Computed values

Pd2AgRu (Fm-3m)
functional: PBEsol
formation enthalpy: 0.39 eV per atom